Relaxed structures from a DFT study of HCHO adsorbed on Al/Ru-terminated RuAl(110)

They can include metastable forms and reference structures, such as a clean host or a free molecule. Learned potentials proposed many of the starting structures, and made any amorphous part.

A slab (Al32CH2ORu32), relaxed in rev-vdW-DF2 with the first 32 atoms held:
68
Lattice="10.3674 0 0 -3.4558 9.7744 0 0 0 22.5" pbc="T T F"
Ru 0.864 1.222 6
Al 3.456 1.222 6
Ru 6.048 1.222 6
Al 8.639 1.222 6
Al 0 3.665 6
Ru 2.592 3.665 6
Al 5.184 3.665 6
Ru 7.776 3.665 6
Ru -0.864 6.109 6
Al 1.728 6.109 6
Ru 4.32 6.109 6
Al 6.912 6.109 6
Al -1.728 8.553 6
Ru 0.864 8.553 6
Al 3.456 8.553 6
Ru 6.048 8.553 6
Al 0 0 8.116
Ru 2.592 0 8.116
Al 5.184 0 8.116
Ru 7.776 0 8.116
Ru -0.864 2.444 8.116
Al 1.728 2.444 8.116
Ru 4.32 2.444 8.116
Al 6.912 2.444 8.116
Al -1.728 4.887 8.116
Ru 0.864 4.887 8.116
Al 3.456 4.887 8.116
Ru 6.048 4.887 8.116
Ru -2.592 7.331 8.116
Al 0 7.331 8.116
Ru 2.592 7.331 8.116
Al 5.184 7.331 8.116
Ru 0.864 1.236 10.236
Al 3.45 1.207 10.207
Ru 6.039 1.223 10.208
Al 8.634 1.212 10.211
Al 0.003 3.675 10.241
Al 5.19 3.683 10.191
Ru 7.783 3.652 10.201
Ru -0.861 6.112 10.212
Al 1.719 6.102 10.212
Ru 4.32 6.12 10.2
Al 6.91 6.11 10.213
Ru 0.87 8.545 10.203
Al -1.73 8.552 10.194
Al 3.459 8.558 10.219
Ru 6.052 8.553 10.216
Ru 2.585 3.656 10.253
Al -0.017 0.062 12.342
Ru 4.422 2.41 12.259
Al 6.956 2.448 12.347
Al 3.459 4.882 12.303
Ru 6.013 4.886 12.3
Al 8.548 4.956 12.283
Al 0.032 7.271 12.325
Ru 2.607 7.292 12.294
Ru -2.592 7.387 12.304
Ru -0.852 9.696 12.292
Al 1.74 9.726 12.344
Ru 4.315 9.768 12.305
Al 1.873 2.335 12.394
Ru 9.459 2.517 12.377
Ru 0.758 4.833 12.41
Al 5.19 7.337 12.355
O 1.517 3.368 13.953
C 0.147 3.52 13.991
H -0.449 2.452 14.119
H -0.187 4.116 14.854

A slab (Al32CH2ORu32), relaxed in rev-vdW-DF2 with the first 32 atoms held:
68
Lattice="10.3674 0 0 -3.4558 9.7744 0 0 0 22.5" pbc="T T F"
Ru 0.864 1.222 6
Al 3.456 1.222 6
Ru 6.048 1.222 6
Al 8.639 1.222 6
Al 0 3.665 6
Ru 2.592 3.665 6
Al 5.184 3.665 6
Ru 7.776 3.665 6
Ru -0.864 6.109 6
Al 1.728 6.109 6
Ru 4.32 6.109 6
Al 6.912 6.109 6
Al -1.728 8.553 6
Ru 0.864 8.553 6
Al 3.456 8.553 6
Ru 6.048 8.553 6
Al 0 0 8.116
Ru 2.592 0 8.116
Al 5.184 0 8.116
Ru 7.776 0 8.116
Ru -0.864 2.444 8.116
Al 1.728 2.444 8.116
Ru 4.32 2.444 8.116
Al 6.912 2.444 8.116
Al -1.728 4.887 8.116
Ru 0.864 4.887 8.116
Al 3.456 4.887 8.116
Ru 6.048 4.887 8.116
Ru -2.592 7.331 8.116
Al 0 7.331 8.116
Ru 2.592 7.331 8.116
Al 5.184 7.331 8.116
Al 3.448 1.217 10.208
Ru 6.042 1.223 10.208
Al 8.618 1.2 10.153
Al 0.001 3.682 10.25
Ru 2.584 3.661 10.249
Al 5.186 3.676 10.2
Ru 7.784 3.669 10.208
Ru -0.859 6.109 10.21
Al 1.724 6.101 10.2
Ru 4.32 6.115 10.204
Al 6.912 6.115 10.2
Ru 6.051 8.549 10.213
Al -1.729 8.56 10.209
Ru 0.874 8.556 10.201
Al 3.459 8.555 10.216
Ru 0.843 1.249 10.274
Ru 7.812 0.052 12.291
Ru 4.402 2.42 12.282
Al 6.923 2.478 12.342
Al 3.506 4.877 12.318
Ru 6.058 4.913 12.293
Al 8.629 4.898 12.303
Al -0.022 7.322 12.331
Ru 2.573 7.312 12.286
Ru 7.764 7.313 12.302
Al 5.154 7.361 12.349
Al -3.416 9.733 12.347
Ru -0.828 9.737 12.301
Al 1.766 9.746 12.346
Al 1.886 2.376 12.414
Ru 9.443 2.406 12.372
Ru 0.859 4.936 12.366
O 1.129 3.372 13.822
C -0.109 2.838 14.264
H 0.047 1.895 14.811
H -0.651 3.574 14.872

A slab (Al32CH2ORu32), relaxed in rev-vdW-DF2 with the first 32 atoms held:
68
Lattice="10.3674 0 0 -3.4558 9.7744 0 0 0 22.5" pbc="T T F"
Ru 0.864 1.222 6
Al 3.456 1.222 6
Ru 6.048 1.222 6
Al 8.639 1.222 6
Al 0 3.665 6
Ru 2.592 3.665 6
Al 5.184 3.665 6
Ru 7.776 3.665 6
Ru -0.864 6.109 6
Al 1.728 6.109 6
Ru 4.32 6.109 6
Al 6.912 6.109 6
Al -1.728 8.553 6
Ru 0.864 8.553 6
Al 3.456 8.553 6
Ru 6.048 8.553 6
Al 0 0 8.116
Ru 2.592 0 8.116
Al 5.184 0 8.116
Ru 7.776 0 8.116
Ru -0.864 2.444 8.116
Al 1.728 2.444 8.116
Ru 4.32 2.444 8.116
Al 6.912 2.444 8.116
Al -1.728 4.887 8.116
Ru 0.864 4.887 8.116
Al 3.456 4.887 8.116
Ru 6.048 4.887 8.116
Ru -2.592 7.331 8.116
Al 0 7.331 8.116
Ru 2.592 7.331 8.116
Al 5.184 7.331 8.116
Ru 0.87 1.204 10.221
Al 3.455 1.208 10.19
Ru 6.043 1.225 10.239
Al 8.637 1.227 10.217
Al 0.001 3.637 10.192
Al 5.196 3.671 10.19
Ru 7.775 3.677 10.201
Ru -0.845 6.095 10.222
Al 1.755 6.118 10.192
Ru 4.338 6.109 10.221
Al 6.931 6.129 10.206
Al -1.74 8.528 10.207
Ru 0.853 8.549 10.201
Al 3.45 8.553 10.217
Ru 6.037 8.56 10.213
Ru 2.6 3.659 10.273
Ru 0.763 4.959 12.241
Ru 2.533 0.017 12.264
Ru 7.761 0.01 12.315
Ru 4.403 2.385 12.317
Ru -0.85 2.461 12.312
Al 6.946 2.482 12.326
Ru 6.012 4.937 12.264
Al 8.573 4.893 12.347
Ru 2.58 7.312 12.312
Ru 7.754 7.346 12.326
Al -0.027 7.392 12.347
Al 1.704 9.729 12.326
Al 10.331 0.011 12.36
Al 1.704 2.482 12.398
Al 3.412 4.896 12.398
Al 5.161 7.362 12.36
O 3.022 3.362 13.707
C 4.035 2.646 14.367
H 3.656 1.777 14.913
H 4.728 3.293 14.913

A slab (Al32CH2ORu32), relaxed in rev-vdW-DF2 with the first 32 atoms held:
68
Lattice="10.3674 0 0 -3.4558 9.7744 0 0 0 22.5" pbc="T T F"
Ru 0.864 1.222 6
Al 3.456 1.222 6
Ru 6.048 1.222 6
Al 8.639 1.222 6
Al 0 3.665 6
Ru 2.592 3.665 6
Al 5.184 3.665 6
Ru 7.776 3.665 6
Ru -0.864 6.109 6
Al 1.728 6.109 6
Ru 4.32 6.109 6
Al 6.912 6.109 6
Al -1.728 8.553 6
Ru 0.864 8.553 6
Al 3.456 8.553 6
Ru 6.048 8.553 6
Al 0 0 8.116
Ru 2.592 0 8.116
Al 5.184 0 8.116
Ru 7.776 0 8.116
Ru -0.864 2.444 8.116
Al 1.728 2.444 8.116
Ru 4.32 2.444 8.116
Al 6.912 2.444 8.116
Al -1.728 4.887 8.116
Ru 0.864 4.887 8.116
Al 3.456 4.887 8.116
Ru 6.048 4.887 8.116
Ru -2.592 7.331 8.116
Al 0 7.331 8.116
Ru 2.592 7.331 8.116
Al 5.184 7.331 8.116
Ru 0.874 1.226 10.243
Al 3.469 1.22 10.214
Ru 6.056 1.212 10.201
Al 8.65 1.231 10.203
Al -0.028 3.638 10.205
Al 5.174 3.666 10.196
Ru 7.766 3.662 10.205
Ru -0.85 6.104 10.219
Al 1.742 6.121 10.212
Ru 4.325 6.111 10.211
Al 6.914 6.114 10.205
Al -1.73 8.545 10.197
Al 3.458 8.547 10.218
Ru 0.87 8.555 10.207
Ru 6.045 8.557 10.21
Ru 2.563 3.66 10.256
Al 0.015 0.004 12.331
Al 5.205 0.008 12.348
Ru 7.79 0.036 12.287
Ru 4.391 2.461 12.298
Al 6.929 2.467 12.334
Ru 9.441 2.473 12.35
Ru 0.809 4.886 12.342
Al 3.439 4.901 12.328
Ru 6.011 4.898 12.293
Al 8.562 4.924 12.296
Ru 2.587 7.344 12.308
Ru -2.599 7.351 12.297
Ru -0.828 9.689 12.291
Al 1.902 2.302 12.379
Al 0.012 7.295 12.356
Al 5.17 7.354 12.357
O 0.76 3.033 13.682
C 0.839 4.271 14.349
H 1.781 4.387 14.897
H -0.062 4.468 14.94

A slab (Al32CH2ORu32), relaxed in rev-vdW-DF2 with the first 32 atoms held:
68
Lattice="10.3674 0 0 -3.4558 9.7744 0 0 0 22.5" pbc="T T F"
Ru 0.864 1.222 6
Al 3.456 1.222 6
Ru 6.048 1.222 6
Al 8.639 1.222 6
Al 0 3.665 6
Ru 2.592 3.665 6
Al 5.184 3.665 6
Ru 7.776 3.665 6
Ru -0.864 6.109 6
Al 1.728 6.109 6
Ru 4.32 6.109 6
Al 6.912 6.109 6
Al -1.728 8.553 6
Ru 0.864 8.553 6
Al 3.456 8.553 6
Ru 6.048 8.553 6
Al 0 0 8.116
Ru 2.592 0 8.116
Al 5.184 0 8.116
Ru 7.776 0 8.116
Ru -0.864 2.444 8.116
Al 1.728 2.444 8.116
Ru 4.32 2.444 8.116
Al 6.912 2.444 8.116
Al -1.728 4.887 8.116
Ru 0.864 4.887 8.116
Al 3.456 4.887 8.116
Ru 6.048 4.887 8.116
Ru -2.592 7.331 8.116
Al 0 7.331 8.116
Ru 2.592 7.331 8.116
Al 5.184 7.331 8.116
Ru 0.862 1.227 10.206
Al 3.459 1.222 10.201
Ru 6.046 1.224 10.21
Al 8.636 1.208 10.203
Ru 7.774 3.65 10.191
Al 0.013 3.677 10.229
Ru 2.606 3.659 10.208
Al 5.19 3.67 10.208
Al 1.715 6.088 10.234
Ru 4.315 6.109 10.208
Al 6.912 6.118 10.233
Ru 6.05 8.546 10.208
Al -1.738 8.552 10.226
Ru 0.868 8.554 10.211
Al 3.462 8.561 10.193
Ru -0.869 6.124 10.25
Al 5.181 0.015 12.334
Ru 2.576 0.07 12.278
Al 6.908 2.43 12.34
Ru 9.491 2.381 12.285
Al 1.706 2.483 12.324
Ru 4.317 2.452 12.299
Al 8.599 4.806 12.284
Al 3.42 4.893 12.321
Ru 6.024 4.856 12.303
Al 5.25 7.315 12.32
Ru 2.661 7.359 12.277
Al 6.907 9.745 12.309
Ru 4.313 9.756 12.309
Ru 0.791 4.878 12.398
Ru -2.546 7.344 12.362
Al 0.112 7.413 12.368
O -0.941 6.945 13.824
C -0.549 5.577 14.012
H -1.353 5.051 14.566
H 0.37 5.49 14.636
